yttrium nickel borocarbide [No. 139], at 5 GPa; SevenNet-0 (machine-learned potential); average volume per atom 11 Å3/atom
BaSiSb2 [No. 156]; MACE-MPA-0 (machine-learned potential); average volume per atom 37 Å3/atom